FeC2N2S2 (space group C2/m) by PBEsol+DMFT (remark: not the ground state) => largest lasting moment of a d shell in the paramagnet 3.762 μB, largest instantaneous moment of a d shell 3.804 μB
monoclinic Ti2WAl3 intermetallic (space group P2/m) by PBEsol+DMFT => largest lasting moment of a d shell in the paramagnet 0.158 μB, largest instantaneous moment of a d shell 1.624 μB, mass enhancement of the quasiparticles 1.131
orthorhombic MnPtNi4 intermetallic (space group Cmmm), +0.75% [100] uniaxial strain by PBEsol+DMFT => largest lasting moment of a d shell in the paramagnet 3.698 μB, largest instantaneous moment of a d shell 3.836 μB
NbPt2Ni (space group C2/m) by PBEsol+DMFT => largest lasting moment of a d shell in the paramagnet 0.291 μB, largest instantaneous moment of a d shell 1.741 μB, mass enhancement of the quasiparticles 1.244
hexagonal titanium diselenide (space group P63mc) by PBEsol+DMFT => largest lasting moment of a d shell in the paramagnet 0.046 μB, largest instantaneous moment of a d shell 1.465 μB, mass enhancement of the quasiparticles 1.106
tetragonal Co4Ni4AsP3 (space group I4mm) by PBEsol+DMFT => largest lasting moment of a d shell in the paramagnet 0.058 μB, largest instantaneous moment of a d shell 1.361 μB, mass enhancement of the quasiparticles 1.351
cubic cobalt nitride Co8N (space group Fm-3m), +4.5% shear deformation between [001] and [110] by PBEsol+DMFT => largest lasting moment of a d shell in the paramagnet 1.264 μB, largest instantaneous moment of a d shell 1.773 μB, mass enhancement of the quasiparticles 2.498
L12 Fe3Ga, (001) biaxial strain, ε = -1% by PBEsol+DMFT => largest lasting moment of a d shell in the paramagnet 1.815 μB, largest instantaneous moment of a d shell 2.340 μB
cubic cesium potassium rhodium hydride Cs2KRhH6 (space group Fm-3m) by PBEsol+DMFT => largest lasting moment of a d shell in the paramagnet 0.000 μB, largest instantaneous moment of a d shell 1.057 μB
ε-titanium monoxide, (10-10) biaxial strain, ε = -1.6% by PBEsol+DMFT => largest lasting moment of a d shell in the paramagnet 0.100 μB, largest instantaneous moment of a d shell 1.480 μB, mass enhancement of the quasiparticles 1.206
Lu2Pd2PBiO2 (space group P4mm), on the lattice of La2Pd2PBiO2 by PBEsol+DMFT => largest lasting moment of a d shell in the paramagnet 0.037 μB, largest instantaneous moment of a d shell 0.769 μB, mass enhancement of the quasiparticles 1.021
NiCuTe (space group F-43m), at 15 GPa by PBEsol+DMFT => largest lasting moment of a d shell in the paramagnet 0.036 μB, largest instantaneous moment of a d shell 0.897 μB, mass enhancement of the quasiparticles 1.123
delta′-niobium nitride (space group P63/mmc), (11-20) biaxial strain, ε = +1% by PBEsol+DMFT => largest lasting moment of a d shell in the paramagnet 0.000 μB, largest instantaneous moment of a d shell 1.566 μB, mass enhancement of the quasiparticles 1.075
TiIr (space group P4/mmm) by PBEsol+DMFT => largest lasting moment of a d shell in the paramagnet 0.147 μB, largest instantaneous moment of a d shell 1.572 μB, mass enhancement of the quasiparticles 1.129
VZn2 (space group P6/mmm), on the lattice of VCu2 by PBEsol+DMFT => largest lasting moment of a d shell in the paramagnet 1.314 μB, largest instantaneous moment of a d shell 2.296 μB, mass enhancement of the quasiparticles 2.367
hexagonal iron aluminum silicide FeAl2Si (space group P63/mmc) by PBEsol+DMFT => largest lasting moment of a d shell in the paramagnet 0.097 μB, largest instantaneous moment of a d shell 1.599 μB, mass enhancement of the quasiparticles 1.155
Cd3Pt6CoNi2 (space group C2/m) by PBEsol+DMFT => largest lasting moment of a d shell in the paramagnet 1.818 μB, largest instantaneous moment of a d shell 1.984 μB
triclinic Co3Pt6NiPd2 intermetallic (space group P-1) by PBEsol+DMFT => largest lasting moment of a d shell in the paramagnet 1.789 μB, largest instantaneous moment of a d shell 1.954 μB
monoclinic cesium vanadium sulfide CsVS2 (space group C2/c), -3% strain along the [010] axis, no transverse cell relaxation by PBEsol+DMFT => largest lasting moment of a d shell in the paramagnet 0.780 μB, largest instantaneous moment of a d shell 1.847 μB, mass enhancement of the quasiparticles 1.996
monoclinic Ti8ZnPt3 intermetallic (space group C2/m) by PBEsol+DMFT => largest lasting moment of a d shell in the paramagnet 0.124 μB, largest instantaneous moment of a d shell 1.649 μB, mass enhancement of the quasiparticles 1.139
tetragonal ScCoAl2 intermetallic (space group P4/mmm) by PBEsol+DMFT => largest lasting moment of a d shell in the paramagnet 0.388 μB, largest instantaneous moment of a d shell 1.491 μB, mass enhancement of the quasiparticles 1.386
orthorhombic zirconium titanium nitride ZrTi3N4 (space group Pmmm) by PBEsol+DMFT => largest lasting moment of a d shell in the paramagnet 0.114 μB, largest instantaneous moment of a d shell 1.443 μB, mass enhancement of the quasiparticles 1.177
orthorhombic yttrium titanium nitride Y3TiN4 (space group Cmmm), at the lattice parameters of Y3ZrN4 by PBEsol+DMFT => largest lasting moment of a d shell in the paramagnet 0.104 μB, largest instantaneous moment of a d shell 1.361 μB, mass enhancement of the quasiparticles 1.141
tetragonal LaRh2B2C (space group I4/mmm) by PBEsol+DMFT => largest lasting moment of a d shell in the paramagnet 0.055 μB, largest instantaneous moment of a d shell 1.233 μB, mass enhancement of the quasiparticles 1.060
delafossite copper aluminum oxide (space group R-3m), +1% [0001] uniaxial strain by PBEsol+DMFT => largest lasting moment of a d shell in the paramagnet 0.002 μB, largest instantaneous moment of a d shell 0.359 μB
Ru5Ga (space group Cmmm), on the lattice of Fe5Ga by PBEsol+DMFT => largest lasting moment of a d shell in the paramagnet 0.121 μB, largest instantaneous moment of a d shell 1.557 μB, mass enhancement of the quasiparticles 1.189
rhombohedral vanadium selenide V2Se3 (space group R-3c) by PBEsol+DMFT (remark: not the ground state) => largest lasting moment of a d shell in the paramagnet 1.152 μB, largest instantaneous moment of a d shell 2.132 μB, mass enhancement of the quasiparticles 2.454
LuNi2Si2 (space group I4/mmm), +2% uniaxial strain along [100] by PBEsol+DMFT => largest lasting moment of a d shell in the paramagnet 0.062 μB, largest instantaneous moment of a d shell 0.981 μB, mass enhancement of the quasiparticles 1.161
orthorhombic Pt2PdAl intermetallic (space group Fmmm) by PBEsol+DMFT => largest lasting moment of a d shell in the paramagnet 0.036 μB, largest instantaneous moment of a d shell 0.757 μB, mass enhancement of the quasiparticles 1.020
monoclinic V3S2Se3Te (space group Cm) by PBEsol+DMFT => largest lasting moment of a d shell in the paramagnet 0.607 μB, largest instantaneous moment of a d shell 1.898 μB, mass enhancement of the quasiparticles 1.563
orthorhombic CuPS (space group Pmn21) by PBEsol+DMFT => largest lasting moment of a d shell in the paramagnet 0.011 μB, largest instantaneous moment of a d shell 0.487 μB, mass enhancement of the quasiparticles 1.008
tetragonal Cr4In intermetallic (space group I4/m) by PBEsol+DMFT => largest lasting moment of a d shell in the paramagnet 0.279 μB, largest instantaneous moment of a d shell 2.028 μB, mass enhancement of the quasiparticles 1.372